Computed values

Mn6Fe2Co3Ge in Amm2 | GGA-PBEsol | mean Fe–neighbor distance (8 nearest neighbors) 2.441 Å